{"formula": "amorphous SiO2 film surface with an areal OH density of 4.1/nm²", "case": "reaction O-H* + Ru(EtCp)(NC4H4) → O-Ru(EtCp)* + pyrrole (Ru(EtCp)(NC4H4) = (ethylcyclopentadienyl)(pyrrolyl)ruthenium) at a full inhibitor layer of bis(dimethylamino)dimethylsilane (bound by SiMe2(NMe2)2 + H* → SiC4H12N* + C2H7N; 2.1 per nm²), 1.45 nm² supercell, gas pressure 10 Pa", "xc": "transition-state theory on optB88-vdW//r²SCAN+rVV10", "remark": "not checked against measurements; one patch of a glass that a learned potential made; the slab has a lower form; with estimated vibrations", "Ea for desorption of the gaseous product (Arrhenius, 250 °C) [eV]": 0.82, "log10 of the desorption rate constant of the gaseous product in s⁻¹ at 250 °C": 9.8}